Q: What does r2SCAN+rVV10 give for the reaction [C5HF6O2]* + HfCl4 → Cl* + [C5HF6O2]HfCl3* at a full inhibitor layer of hexafluoroacetylacetone (enol) (bound by Hhfac → C5HO2F6* + ½ H2; 2.5 per nm²) on clean Ru(0001) surface (1.57 nm² cell) (remark: not checked against measurements)?
A: The reaction energy from the separated reactants to the adsorbed products is -0.53 eV.

Task: estimate the r2SCAN+rVV10 result for the reaction Mo(CO)6 → Mo(CO)5* + CO* at a full inhibitor layer of hexafluoroacetylacetone (enol) (bound by Hhfac → C5HO2F6* + ½ H2; 2.6 per nm²) on clean Mo(110) surface (1.54 nm² cell) (remark: not checked against measurements; the inhibitors move aside, over an unknown barrier).
Answer: reaction energy from the separated reactants to the adsorbed products 0.70 eV